Simulation summary

Q: What does DFT (r2SCAN) give for Rb3AcSb2O6 [P-3m1]?
A: The hole effective mass in the ab plane is 1.9 mₑ and the hole effective mass along [001] is 1.5 mₑ.